The etch step *AlCl2 + HCl(g) → *AlCl2-Cl + H (on 1 Cl) (HCl splitting its H-Cl bond; once the site has reacted with 2 HCl) on clean (1-102) face of α-phase Al2O3 (lateral cell size: 1.22 nm²) was studied in r²SCAN+rVV10 (remark: not checked against measurements), where its energy change on adsorption of the intact reactant (negative if bound) equals -0.73 eV.
Within r²SCAN+rVV10, the reaction O-AlH2(NMe3)* + H2O → O-AlH(OH)(NMe3)* + H2 (co-reactant's ligand exchange; following O-H* + AlH3(NMe3) → O-AlH2(NMe3)* + H2; the grafted Al is bonded to one O of the surface) on (101) surface of α-cristobalite SiO2 with 4.9 Q³ silanols per nm² (computational cell spanning 1.63 nm^2) (remark: not checked against measurements) is found to have an energy change on reactant adsorption (adsorbed minus separated) of -0.79 eV, a net energy change from isolated reactants to isolated products of -1.59 eV, a net energy change for adsorption plus surface reaction, starting from separated reactants and excluding product desorption of -1.66 eV and a ΔE_des (gaseous product) of 0.08 eV.
Within rev-vdW-DF2//r²SCAN+rVV10, the etch step (*Si)SiBr3 + HBr(g) → *SiH + SiBr4(g) (HBr breaking the last Si-Si back bond) on (111) surface of silicon with every outermost atom terminated by a single hydrogen atom (lateral cell size: 1.15 nm²) (remark: not checked against measurements) is found to have an energy change on adsorption of the intact reactant (negative if bound) of -0.24 eV and a net energy change from isolated reactants to isolated products of -0.25 eV.
The etch step (*Ge)2(*GeI)GeI + Br(g) → (*Ge)2GeIBr + *GeI• (Br• breaking the Ge-Ge dimer bond) on Ge(100)-(2×1), with one I on each dimer atom (1.28 nm² cell) was studied in HSE06-D3(BJ)//r²SCAN+rVV10 (remark: not checked against measurements; its electronic state is in doubt; the radical is already chemically bound; without the halogen atom's spin-orbit coupling), where its energy of adsorption before the reaction step (negative if bound) equals -0.56 eV.
The etch step (*N)SiF3 + H2O(g) → *NH + SiF3(OH)(g) (H2O breaking the last Si-N back bond; once the site has reacted with 2 HF) on amorphous Si3N4 with 4.3 NH2 and 4.3 NH per nm² (at the Si that starts bonded to F at 1.57, F at 1.58, F at 1.59 and N at 1.68 Å, whose 1.68 Å bond breaks, 1.16 nm² cell) was studied in rev-vdW-DF2//r²SCAN+rVV10 (remark: not checked against measurements; one patch of a glass that a learned potential made; one site of one small amorphous model; the reference surface relaxed to a lower form; the surface is metastable, as it has a lower form), where its energy change on adsorption of the intact reactant (negative if bound) equals -0.63 eV.
Within r²SCAN+rVV10, the ligand transfer F* + SiI4 → I* + SiFI3, which hands I to a top La atom (originally bonded to 9 F) on (0001) LaF3 surface (in-plane supercell area: 1.33 nm2) (remark: not checked against measurements) is found to have an energy of adsorption before the reaction step (negative if bound) of -0.78 eV.
Within rev-vdW-DF2//r²SCAN+rVV10, the etch step (*Si)GeCl3 + Cl(g) → *Si• + GeCl4(g) (Cl• breaking the last Ge-Si back bond, from the Ge side; once the site has reacted with 2 Cl2) on Si0.5Ge0.5(100)-(2×1), with one Cl on each dimer atom (at a site where one Ge atom starts bonded to Cl at 2.17, Cl at 2.17, Cl at 2.17, Si at 2.52 Å, 1.22 nm² cell) (remark: not checked against measurements; includes the strain of a crowded layer; one random arrangement of the alloy; without the halogen atom's spin-orbit coupling) is found to have an energy of adsorption before the reaction step (negative if bound) of -0.46 eV and an energy of reaction between the separated reactants and the separated products of -3.19 eV.